With HSE, we obtain for MgFeSi2O6 (C2/c) an electronic part of the relative permittivity (ε$_{el}$) of 2.85, a refractive index n of 1.69, a birefringence of 0.011, a sub-bandgap reflectance of 0.066 and an electronic polarizability of 10.1 Å³ per formula unit. In the lab, MgFeSi2O6 (phase not stated) shows a refractive index of 1.737 (at 589 nm, greatest principal value).

Calculations on CaLa2TiO6 (P21/c) with r²SCAN yield an electronic part of the relative permittivity (ε$_{el}$) of 4.70, an ionic contribution to the dielectric constant of 29.2, a refractive index n of 2.17, a birefringence of 0.051, a sub-bandgap reflectance of 0.136 and an electronic polarizability of 17.9 Å³ per formula unit.

With HSE, we obtain for C$_{4}$H$_{12}$Cu$_{3}$Mo$_{2}$N$_{2}$O$_{10}$ (P$\bar{1}$, #2) an electronic part of the relative permittivity (ε$_{el}$) of 3.48, a refractive index n of 1.87, a birefringence of 0.084, a sub-bandgap reflectance of 0.091 and an electronic polarizability of 31.6 Å³ per formula unit.

With r2SCAN+U and HSE06, we obtain for Ba2TaMoO6 (Fm-3m) an electronic part of the relative permittivity (ε$_{el}$) of 5.34, an ionic contribution to the dielectric constant of 15.4, a refractive index n of 2.31, a birefringence of 0.000, a sub-bandgap reflectance of 0.157 and an electronic polarizability of 19.7 Å³ per formula unit.

With r2SCAN and HSE06, we obtain for Nd$_{3}$ReO$_{7}$ (neodymium rhenium oxide) (Cmcm, #63) (remark: has imaginary modes) an electronic part of the relative permittivity (ε$_{el}$) of 4.72, a refractive index n of 2.17, a birefringence of 0.069, a sub-bandgap reflectance of 0.137, an electronic polarizability of 20.4 Å³ per formula unit and a highest LO frequency of the IR-active modes of 708 cm-1.

With HSE, we obtain for Ga3BN4 (Cm) an electronic part of the relative permittivity (ε$_{el}$) of 5.14, a refractive index n of 2.27, a birefringence of 0.045, a sub-bandgap reflectance of 0.151 and an electronic polarizability of 11.0 Å³ per formula unit.

With HSE, we obtain for MnP$_{4}$O$_{12}$ (P2$_{1}$, #4) an electronic part of the relative permittivity (ε$_{el}$) of 2.78, a refractive index n of 1.67, a birefringence of 0.136, a sub-bandgap reflectance of 0.063 and an electronic polarizability of 21.0 Å³ per formula unit.

Calculations on YCuF$_{6}$ (yttrium copper fluoride) (R$\bar{3}$, #148) with r2SCAN and HSE06 yield an electronic part of the relative permittivity (ε$_{el}$) of 2.58, an ionic contribution to the dielectric constant of 4.35, a refractive index n of 1.61, a birefringence of 0.035, a sub-bandgap reflectance of 0.054 and an electronic polarizability of 9.07 Å³ per formula unit.

Calculations on CuBaAs$_{2}$O$_{7}$ (P2$_{1}$/c, #14) with r2SCAN and HSE06 yield an electronic part of the relative permittivity (ε$_{el}$) of 3.08, an ionic contribution to the dielectric constant of 4.58, a refractive index n of 1.76, a birefringence of 0.073, a sub-bandgap reflectance of 0.075 and an electronic polarizability of 15.7 Å³ per formula unit.

Calculations on Hg$_{3}$S$_{2}$F$_{2}$ (I2$_{1}$3, #199) with r²SCAN yield an electronic part of the relative permittivity (ε$_{el}$) of 5.25, an ionic contribution to the dielectric constant of 17.7, a refractive index n of 2.29, a birefringence of 0.000, a sub-bandgap reflectance of 0.154 and an electronic polarizability of 19.2 Å³ per formula unit.

Calculations on Cr4GeS8 (F-43m) with HSE yield an electronic part of the relative permittivity (ε$_{el}$) of 8.17, a refractive index n of 2.86, a birefringence of 0.000, a sub-bandgap reflectance of 0.232 and an electronic polarizability of 40.4 Å³ per formula unit.

With HSE, we obtain for CsAuO (I4/mmm) an electronic part of the relative permittivity (ε$_{el}$) of 3.68, a refractive index n of 1.92, a birefringence of 0.193, a sub-bandgap reflectance of 0.099 and an electronic polarizability of 8.79 Å³ per formula unit.

Calculations on Cu2MgGeSe4 (I-42m) with r²SCAN yield an electronic part of the relative permittivity (ε$_{el}$) of 9.51, an ionic contribution to the dielectric constant of 2.06, a refractive index n of 3.08, a birefringence of 0.239, a sub-bandgap reflectance of 0.260 and an electronic polarizability of 31.9 Å³ per formula unit.

With HSE, we obtain for ZrOS (P2$_{1}$3, #198) an electronic part of the relative permittivity (ε$_{el}$) of 6.58, a refractive index n of 2.57, a birefringence of 0.000, a sub-bandgap reflectance of 0.193 and an electronic polarizability of 7.27 Å³ per formula unit.

Calculations on MoBa$_{2}$O$_{3}$F$_{4}$ (Cc, #9) with r²SCAN yield an electronic part of the relative permittivity (ε$_{el}$) of 3.10, an ionic contribution to the dielectric constant of 11.3, a refractive index n of 1.76, a birefringence of 0.181, a sub-bandgap reflectance of 0.076 and an electronic polarizability of 15.4 Å³ per formula unit.

Calculations on MnNiTeO$_{6}$ (P4$_{2}$nm, #102) with HSE yield an electronic part of the relative permittivity (ε$_{el}$) of 6.10, a refractive index n of 2.47, a birefringence of 0.163, a sub-bandgap reflectance of 0.179 and an electronic polarizability of 13.9 Å³ per formula unit.

With HSE, we obtain for Ca2ZnF6 (P21/c) an electronic part of the relative permittivity (ε$_{el}$) of 2.08, a refractive index n of 1.44, a birefringence of 0.021, a sub-bandgap reflectance of 0.033 and an electronic polarizability of 7.84 Å³ per formula unit.

With r²SCAN, we obtain for CdSe$_{2}$O$_{5}$ (C2/c, #15) (remark: has imaginary modes) an electronic part of the relative permittivity (ε$_{el}$) of 3.55, a refractive index n of 1.88, a birefringence of 0.252, a sub-bandgap reflectance of 0.094, an electronic polarizability of 13.3 Å³ per formula unit and a highest LO frequency of the IR-active modes of 912 cm-1.

Calculations on La$_{2}$Si$_{4}$CN$_{6}$ (Pnma, #62) with HSE yield an electronic part of the relative permittivity (ε$_{el}$) of 5.41, a refractive index n of 2.33, a birefringence of 0.064, a sub-bandgap reflectance of 0.159 and an electronic polarizability of 22.9 Å³ per formula unit.

With HSE, we obtain for Ba$_{3}$Ir$_{2}$O$_{9}$ (barium iridium oxide) (R$\bar{3}$c, #167) an electronic part of the relative permittivity (ε$_{el}$) of 4.90, a refractive index n of 2.21, a birefringence of 0.154, a sub-bandgap reflectance of 0.143 and an electronic polarizability of 27.6 Å³ per formula unit.

With r2SCAN+U and HSE06, we obtain for Sr$_{4}$MnTaO$_{8}$ (strontium manganese tantalum oxide) (Cmmm, #65) (remark: has imaginary modes) an electronic part of the relative permittivity (ε$_{el}$) of 3.91, a refractive index n of 1.98, a birefringence of 0.054, a sub-bandgap reflectance of 0.108, an electronic polarizability of 23.4 Å³ per formula unit and a highest LO frequency of the IR-active modes of 736 cm-1.

With HSE, we obtain for Ag$_{2}$CuF$_{4}$ (silver copper fluoride) (Cmmm, #65) an electronic part of the relative permittivity (ε$_{el}$) of 2.49, a refractive index n of 1.58, a birefringence of 0.057, a sub-bandgap reflectance of 0.050 and an electronic polarizability of 8.90 Å³ per formula unit.

With r²SCAN, we obtain for Li$_{6}$O$_{5}$PCl (F$\bar{4}$3m, #216) (remark: has imaginary modes) an electronic part of the relative permittivity (ε$_{el}$) of 2.59, a refractive index n of 1.61, a birefringence of 0.000, a sub-bandgap reflectance of 0.055, an electronic polarizability of 11.4 Å³ per formula unit and a highest LO frequency of the IR-active modes of 1094 cm-1.

Calculations on Y$_{6}$ZrO$_{12}$ (yttrium zirconium oxide) (R$\bar{3}$, #148) with HSE yield an electronic part of the relative permittivity (ε$_{el}$) of 5.20, a refractive index n of 2.28, a birefringence of 0.064, a sub-bandgap reflectance of 0.152 and an electronic polarizability of 36.5 Å³ per formula unit.

Calculations on Mg$_{4}$W$_{2}$O$_{9}$ (magnesium tungsten oxide) (C2/c, #15) with r2SCAN+U and HSE06 yield an electronic part of the relative permittivity (ε$_{el}$) of 3.91, an ionic contribution to the dielectric constant of 8.46, a refractive index n of 1.98, a birefringence of 0.085, a sub-bandgap reflectance of 0.108 and an electronic polarizability of 18.9 Å³ per formula unit.

Calculations on Be2Sn2As3P (C2) with r²SCAN yield an electronic part of the relative permittivity (ε$_{el}$) of 11.0, an ionic contribution to the dielectric constant of 1.86, a refractive index n of 3.32, a birefringence of 0.124, a sub-bandgap reflectance of 0.289 and an electronic polarizability of 31.8 Å³ per formula unit.

Calculations on Mn$_{2}$HfWO$_{8}$ (manganese hafnium tungsten oxide) (Cmmm, #65) with r2SCAN+U and HSE06 yield an electronic part of the relative permittivity (ε$_{el}$) of 5.12, an ionic contribution to the dielectric constant of 21.6, a refractive index n of 2.26, a birefringence of 0.429, a sub-bandgap reflectance of 0.150 and an electronic polarizability of 19.0 Å³ per formula unit.

Calculations on LuWO4Cl (P-1) with HSE yield an electronic part of the relative permittivity (ε$_{el}$) of 3.31, a refractive index n of 1.82, a birefringence of 0.064, a sub-bandgap reflectance of 0.084 and an electronic polarizability of 12.2 Å³ per formula unit.

Calculations on FeZnSi$_{2}$O$_{6}$ (C2/c, #15) with r2SCAN+U and HSE06 yield an electronic part of the relative permittivity (ε$_{el}$) of 2.96, an ionic contribution to the dielectric constant of 4.29, a refractive index n of 1.72, a birefringence of 0.052, a sub-bandgap reflectance of 0.070 and an electronic polarizability of 10.7 Å³ per formula unit.

With r²SCAN, we obtain for MgBa$_{4}$Si$_{2}$N$_{6}$ (Fddd, #70) an electronic part of the relative permittivity (ε$_{el}$) of 5.43, an ionic contribution to the dielectric constant of 16.4, a refractive index n of 2.33, a birefringence of 0.084, a sub-bandgap reflectance of 0.160 and an electronic polarizability of 32.6 Å³ per formula unit.

With r2SCAN and r2SCAN+rVV10, we obtain for CdBeTe2 (Pmn21) an electronic part of the relative permittivity (ε$_{el}$) of 7.35, an ionic contribution to the dielectric constant of 2.47, a refractive index n of 2.71, a birefringence of 0.118, a sub-bandgap reflectance of 0.212 and an electronic polarizability of 18.1 Å³ per formula unit.

With r²SCAN, we obtain for K2Zn(NH2)4 (P-1) an electronic part of the relative permittivity (ε$_{el}$) of 2.65, an ionic contribution to the dielectric constant of 2.95, a refractive index n of 1.63, a birefringence of 0.086, a sub-bandgap reflectance of 0.057 and an electronic polarizability of 14.2 Å³ per formula unit.